## glassy Hf2Si2O5N2, reaction Hf-N + NH3 → Hf-NH2 + H-N of one molecule with one Hf-N bond, averaged over 3 representative bonds
r²SCAN+rVV10 results
remark: barely checked against measurements; a learned potential made the glass; probably about 0.2 eV too low, to judge by coupled cluster on molecules; the search is unsure in glasses with a metal; at some sites the attacked bond doesn't fully break; at some sites a higher saddle may lie on the way; at some sites it includes a lasting rearrangement of the glass
relative TS energy ΔE_TS (w.r.t. the gas-phase reactant and guest-free glass): 1.79 eV

## bare (-111) surface of monoclinic HfO2, C atom (bonded to 3 H and N; one of 4 alike) of intact adsorbed SiMe2(NMe2)2, adsorption density 0.76 nm⁻²
r²SCAN on r²SCAN+rVV10 geometries results
remark: at best metastable, as a reacted form is lower
C Bader charge (ground state): 0.29 e
q_Bader(C) with the core hole (hole charge included): -0.79 e
Bader electron gain ΔN of the adsorbate in response to core ionization (overestimates the transferred charge): 0.12
difference between the highest and lowest initial-state C 1s shifts of like atoms: 0.54 eV

## TaNI2* decomposition to TaI2* + N* on the N termination of ε-TaN(10-11)
rev-vdW-DF2 results
remark: this method missed its lab check
activation energy from the adsorbed reactant: 1.42 eV

## zirconium monocarbide in Fm-3m, neutral point defect V(C), C chemical potential set to that of the pure element
PBEsol on rescaled r²SCAN geometries results
remark: not checked against measurements
formation enthalpy: 0.97 eV

## H-covered NiAl(110) at a coverage of 1.1 H atoms/nm², starting from the clean surface, removal of one surface atom as Ni(g), lateral cell area of 0.92 nm²
RPBE//r²SCAN+rVV10 results
remark: not checked against measurements; an upper bound
removal energy at the easiest site found, with any ligands taken from the surface: 5.10 eV

## bare amorphous Al2O3, surface Al atom (bonded to 4 O, and to O of the adsorbate; 2.4 Å below the adsorbate-free surface's top heavy atom) beside intact adsorbed H2O, coverage 0.90 per nm²
r²SCAN ΔSCF on r²SCAN+rVV10 geometries results
remark: one small patch, and a learned potential made the glass; its calibration, in a metal, may not carry over; at best metastable, as a reacted form is lower
Al 2p3/2 binding energy (referenced to the vacuum level of the adsorbate-free surface, calibrated to one measured line): 80.39 eV

## the aqueous cleavage of the Si-O bond of Si(OSiH3)2(CH3)-OSiH3 (a cluster model of a low-k organosilicate) by HO2⁻ (keeping its O-O bond), 3 further explicit waters, etchant at 1 mol/L, associative path
r²SCAN-D4/SMD//B3LYP-D4 results
remark: this method missed its lab check; the change with temperature is unreliable
log10 of the pseudo-first-order Eyring rate constant per bond in s⁻¹ at 80 °C and 1 mol/L etchant: 3.2

## gaseous Ni(MeCp)(OH)⁻, doublet, anion of: hydroxo(methylcyclopentadienyl)nickel
ωB97X-D3(BJ) results
Hirshfeld partial charge on nickel: 0.04 e
Hirshfeld charge on the MeCp ligand: -0.61 e
hydroxo ligand Hirshfeld charge q(OH): -0.42 e
Hirshfeld spin on Ni: 0.91
MeCp spin population (Hirshfeld): 0.04
spin population (Hirshfeld) of the hydroxido ligand: 0.05

## the gas-phase reaction vtms → Si(CH3)2(CHCH2) + CH3, vtms: vinyltrimethylsilane, SiC5H12
CCSD(T)//PBE0-D3(BJ) results
reaction enthalpy at 298 K: 377.4 kJ mol⁻¹

## gaseous EtSH, name: ethanethiol
CCSD(T)//ωB97X-D3(BJ) results
remark: not checked against measurements; the ion is at best metastable
adiabatic electron affinity (anion is a weakly bound complex of fragments): -0.67 eV
vertical detachment energy (VDE) of the anion as a loosely bound fragment complex: 2.43 eV

## [1-210] symmetric tilt grain boundary with (10-16) boundary plane in hcp Re
PBEsol results
remark: the same calculation in r2SCAN missed its lab check; may depend on the cell's size
grain boundary energy per unit area: 1.709 J m-2

## amorphous phase of In-Ga-Zn-O with 2:1:2 cation stoichiometry, Zn atom (bonded to 4 O; 2.44 Å from the defect) at interstitial H (charge -1; as H on metal; nearest metals Zn at 1.8 Å, In at 1.9 Å, Zn at 2.4 Å, In at 3.3 Å and Zn at 3.4 Å)
HSE06 on r²SCAN geometries results
remark: such values missed their lab check; a learned potential made the glass; usually not the lowest form at this charge
⁶⁷Zn quadrupole coupling C_Q (eQV_zz/h): 19.3 MHz

## β-Si3N4 (0001) with surface densities of 6.0 nm⁻² for NH2 and 6.0 nm⁻² for NH, S atom (in CH3O3S, which has no bond to the surface; bonded to 3 O and C; accepting an H bond from N) of reacted MeSO3H (split into CH3O3S (with no bond to the surface) and H (on N)), adsorption density 0.67 nm⁻²
r²SCAN on r²SCAN+rVV10 geometries results
remark: other products may be lower
S Bader charge (ground state): 3.25 e
q_Bader(S) with the core hole (hole charge included): 2.42 e
Bader electron gain ΔN of the adsorbate in response to core ionization (overestimates the transferred charge): 0.09

## silicon (100)-(2×1) with a single hydrogen on each dimer atom, etch step (*Ge)2(*SiH)SiH + F2(g) → (*Ge)(*SiH)SiHF + *GeF (F2 breaking the Si-Ge back bond; Ge in place of two of the site's Si neighbours), lateral cell area of 1.18 nm²
RPBE//r²SCAN+rVV10 results
remark: not checked against measurements
energy of reaction, separated reactants to product: -5.43 eV

## bare W(110) surface, surface W atom (bonded to H and 10 W, and to 2 C of the adsorbate; 0.1 Å above the adsorbate-free surface's top heavy atom) beside intact adsorbed acetylacetone (enol), adsorption density 0.88 nm⁻²
r²SCAN ΔSCF on r²SCAN+rVV10 geometries results
remark: its lab check passed, but had no case like this
binding energy E_b of the tungsten 4f7/2 level with respect to the Fermi energy after calibration to one experimental line: 31.29 eV
W 4f7/2 BE shift from the substrate signal: -0.10 eV
W 4f7/2 CLS in the initial-state approximation, relative to the substrate peak: 0.00 eV
W 4f7/2 final-state shift vs. the substrate line: -0.10 eV

## PtYAs in P63/mmc, r2SCAN-relaxed structure
HSE06 results
resistivity–mean free path product for transport along a, constant-λ approximation: 43.8 ×10⁻¹⁶ Ω m²
ρλ along the c axis at constant λ: 21.7 ×10⁻¹⁶ Ω m²
constant-mean-free-path ρλ (harmonic mean over the three principal axes): 32.7 ×10⁻¹⁶ Ω m²

## amorphous organosilicate dielectric (SiCOH) averaging 0.67 methyl groups per silicon atom (simulated as Si27C18O45H54), one CO molecule, site of lowest insertion energy in one supercell, nearest atom of the unperturbed glass 3.08 Å from its center, tightest contact O–H 2.95 Å
r²SCAN+rVV10 results
remark: not checked against measurements; the glass is a bond-switching model
E(host + dissolved gas) − E(host) − E(free gas): -0.20 eV
ZPE term in the dissolution energy: 0.01 eV

## [RuO(HO2)2(O2)(H2O)](aq), trigonal bipyramidal, triplet, ligand bound by 3 O, protonated at O ×2; ligand, in any protonation state: peroxide
B3LYP-D4/C-PCM with no outer waters results
remark: a ligand is largely a radical, so the oxidation state is only formal
O–H bond length for the most positively charged H: 0.978 Å
zero-point energy (ZPE): 180.0 kJ mol⁻¹
Ru coordination number: 5

## amorphous phase of In-Ga-Zn-O with 2:1:1 cation stoichiometry, O atom (bonded to 1 In, 1 Ga and 1 Zn; 2.66 Å from the defect) at interstitial H (charge -1; as H on metal; nearest metals In at 1.8 Å, Ga at 2.6 Å, Zn at 2.7 Å, Zn at 2.7 Å and In at 2.7 Å)
LAK on r²SCAN geometries results
remark: such values missed their lab check; a learned potential made the glass; usually not the lowest form at this charge; includes a lasting rearrangement of the glass
¹⁷O QCC (C_Q): 5.20 MHz

## an extra Ga atom in amorphous Al2O3, Fermi level at mid-gap
r²SCAN+rVV10 on r²SCAN geometries results
remark: not checked against measurements; a learned potential made the glass
thermodynamically stable charge state: 1 e

## monoclinic (P21/c) Hf0.5Zr0.5O2 with Ni on 9.38% of the cation sites and compensating vacancies on 4.69% of the O sites, stress-free, one quasi-random Zr15Hf14Ni3O61 cell
HSE06 on r²SCAN+rVV10 geometries results
remark: not checked against measurements
top of the occupied states relative to that of the polar Pca2_1 phase, anion-aligned: -0.14 eV
conduction-band-minimum shift from the polar Pca21 phase's value, anion-aligned: 0.15 eV

## F/H-terminated AlN(10-10) (one F per surface Al, one H per surface N), etch step *AlF + *NH + HCl(g) → *AlF-Cl + *NH-H (HCl splitting its H-Cl bond over AlF and NH), periodic slab with a lateral area of 0.93 nm²
RPBE//r²SCAN+rVV10 results
remark: not checked against measurements; other bonds change too
E(product) − E(separated reactants) at the best site found: 2.15 eV

## low-density amorphous structure of InGaZnO4 at 4.75 grams per cubic centimetre, Zn atom (bonded to 4 O at 1.90 to 2.03 Å), pristine structure from quench run 2
HSE06 on r²SCAN geometries results
remark: such values missed their lab check; a learned potential made the glass
⁶⁷Zn quadrupole coupling C_Q (eQV_zz/h): 20.3 MHz

## chlorine at the Σ11 [1-10](332) symmetrical tilt grain boundary in body-centered cubic molybdenum, segregant areal density 1.07 nm^-2
r2SCAN results
remark: this method missed its lab check
ΔE_seg of the lowest-energy segregation site vs. the most stable bulk Mo site (negative = favourable): -1.83 eV

## Ge–H cleavage of GeH(GeH3)2-H by OH⁻ (germanium cluster model, aqueous), adduct-free direct pathway, 1 M etchant, 3 added explicit waters
PBE0-D3(BJ)/SMD//B3LYP-D4 results
remark: this method missed its lab check; no saddle was found, so a constrained structure stands in for it
Gibbs free energy of the first transition state (Ge-O bond formation and Ge-H bond cleavage) relative to the separated reactants at 25 °C: 125.1 kJ mol⁻¹

## cubic indium(III) arsenide in F-43m, point defect Li(i), N_defect = 1e20 cm^-3, charge state +1, free-carrier scattering omitted
r²SCAN + T-matrix and Boltzmann transport results
remark: this method missed its lab check on dopants that give free carriers; the defect's scattering is probably a little low; the host's gap nearly or wholly closes in this functional
mean phonon scattering rate at 0.5 THz due solely to defect-induced IFC changes: 0.022 ns⁻¹
mean phonon scattering rate at 1 THz due solely to defect-induced IFC changes: 0.79 ns⁻¹
mean phonon scattering rate at 1.5 THz due solely to defect-induced IFC changes: 17 ns⁻¹
mean phonon scattering rate at 2 THz due solely to defect-induced IFC changes: 40 ns⁻¹

## amorphous phase of In-Ga-Zn-O with 1:3:6 cation stoichiometry, O atom (bonded to 1 Ga and 3 Zn; 2.83 Å from the defect) at interstitial H (charge -1; as H on metal; nearest metals Zn at 1.6 Å, Zn at 1.6 Å, In at 2.7 Å, Zn at 3.1 Å and Zn at 3.2 Å)
r2SCAN results
remark: such values missed their lab check; a learned potential made the glass; usually not the lowest form at this charge; includes a lasting rearrangement of the glass
¹⁷O QCC (C_Q): -0.69 MHz
quadrupolar asymmetry: 0.28

## monoclinic As2Se3 in P21/c, Ge on As's site, on the 4e site with 3 Se neighbours at a mean 2.42 Å
HSE06 results
nearest-neighbour Ge–Se distance, charge state +1: 2.35 Å
Ge displacement from the ideal lattice site, charge state +1: 0.53 Å
nearest-neighbour Ge–Se distance, charge state -1: 2.50 Å
Ge displacement from the ideal lattice site, charge state -1: 0.15 Å

## gas-phase dissociative ionization e⁻ + GeMeI2 → GeI2 + CH3⁺ + 2 e⁻
r²SCAN-D4//ωB97X-D3(BJ) results
remark: not checked against measurements
thermochemical threshold at 0 K: 11.53 eV

## a-WO3 vs. a-SiO2 substrate pair (the former modeling W native oxide with 4.1 OH/nm², the latter with 4.1 OH/nm²), initial uptake of bis(tert-butylimido)bis(dimethylamido)molybdenum with no inhibitor, precursor partial pressure 10 Pa
transition-state theory on rev-vdW-DF2//r²SCAN+rVV10 (no better than guessing on published processes) results
remark: this method missed its lab check on sticking probabilities; first steps on ideal surfaces, not a film's selectivity; one patch of a glass that a learned potential made; the slab has a lower form; this approach missed its lab check on selectivity; uptake on SiO2 may be too high; uptake on oxidised W may be too high
lg of the uptake rate on surface-oxidised W relative to that on SiO2, at 150 °C: 0.0
lg of the uptake rate on surface-oxidised W relative to that on SiO2, at 250 °C: 0.0
lg of the uptake rate on surface-oxidised W relative to that on SiO2, at 350 °C: 0.0

## reaction Al(CH3CH(CH3)O)(CH3)* → Al(CH3CH(CH3)O)* + CH3* on Al-terminated γ-TiAl(110)
harmonic transition-state theory on optB88-vdW//rev-vdW-DF2 results
remark: the same calculation in rev-vdW-DF2 missed its lab check on barriers
log10 k_fwd (s⁻¹) at 200 °C: 2.6
log10 k_fwd (s⁻¹) at 300 °C: 4.4
log10 k_fwd (s⁻¹) at 400 °C: 5.7
log10 of the reverse rate constant in s⁻¹ at 300 °C, per site at unit coverages: 11.0

## intact H2 molecule in the interstitial space of amorphous In–Ga–Zn oxide (In/Ga/Zn = 1/4/1), relative to H2 in the gas phase, Fermi level at the CBM, averaged over positions next to voids
DD-PBE0 results
remark: a learned potential made the glass; not checked against measurements
defect formation energy (DFE) for q = 0, H2 in molecular form: 0.28 eV